Crystal, Space group, Method, Result
GaZnBa2, R3m, r2SCAN+rVV10, Ga 4p electron count per atom (filled states) 3.6; mean energy of the filled gallium 4p states measured from the Fermi level -1.56 eV
Y2H2Br3Cl, P3m1, r2SCAN+rVV10, electron DOS effective mass 4.7 m_0; electron effective density of states (Nc) at 300 K 2.6e+20 per cm³; ΔE to next CB 0.03 eV; valence-band hole effective mass 1.7 m_0; density of states effective mass of holes 2.3 m_0; effective density of states at the valence band edge at 300 K 8.6e+19 per cm³
Tb2PtAl6Si4, R-3m, r2SCAN meta-GGA, DOS at the Fermi level 0.21 per eV per atom
Am2Ge, P-62m, r2SCAN meta-GGA, net magnetization 2.00 T; spin polarisation at the Fermi level 98 %
CuZrAs2, P4/nmm, r2SCAN meta-GGA, imaginary dielectric function ε2 (interband only) at 0.5 eV 32; imaginary dielectric function ε2 (interband only) at 0.75 eV 22; imaginary dielectric function ε2 (interband only) at 1 eV 27; imaginary dielectric function ε2 (interband only) at 1.25 eV 32; imaginary dielectric function ε2 (interband only) at 1.5 eV 28; imaginary dielectric function ε2 (interband only) at 2 eV 23
Mn2Fe3W(PO4)6, R3, r2SCAN+U, elastic constant C11 237 GPa; elastic constant C12 111 GPa; elastic constant C13 92.4 GPa; elastic constant C33 195 GPa; elastic constant C44 47.7 GPa; elastic constant C14 -1.5 GPa
PaMgSbO6, P-31c, HSE06 hybrid DFT, calculated band gap Eg 4.6 eV
InZn2Au2Ca, P-3m1, r2SCAN meta-GGA, reflectance dip wavelength 410 nm; reflectance at the local minimum of the reflection spectrum 62 %
MoYN3, P21/m, r2SCAN shifted to the HSE06 gap, "n(589 nm) at 33° from the a axis 2.87; RI at 589 nm (52° from the c axis) 3.14; n (E ∥ b, λ = 589 nm) 3.31"
NiRh2Pt6, C2/m, r2SCAN meta-GGA, electronic density of states N(EF) with SO coupling 1.10 per eV per atom; cohesive energy Ec including the spin-orbit interaction 5.14 eV/atom
Y3Si, Pnma, r2SCAN meta-GGA, elastic constant C44 32.6 GPa; elastic constant C55 42.8 GPa; elastic constant C66 50.3 GPa
Ti5Si, R32, r2SCAN meta-GGA, imaginary dielectric function ε2 (interband only) at 0.5 eV 40; imaginary dielectric function ε2 (interband only) at 0.75 eV 37; imaginary dielectric function ε2 (interband only) at 1 eV 41; imaginary dielectric function ε2 (interband only) at 1.25 eV 39; imaginary dielectric function ε2 (interband only) at 1.5 eV 32; imaginary dielectric function ε2 (interband only) at 2 eV 29
Ta4Rb6S25, C2/c, r2SCAN+rVV10, nearest-neighbour spacing d(S–S) 2.05 Å; shortest Ta–S distance 2.22 Å; shortest Rb–S distance 3.31 Å
CoFe2, C2/m, r2SCAN meta-GGA, mean Bader charge on iron atoms 0.10 e; mean Bader charge on cobalt atoms -0.20 e
MnHg3Te4, P-43m, r2SCAN+rVV10, valence-band separation Ev1 − Ev2 within the VBM spin channel 0.00 eV
Mo6Nb5Sc, Immm, r2SCAN meta-GGA, shortest Nb–Mo distance 2.77 Å; shortest Sc–Mo distance 2.83 Å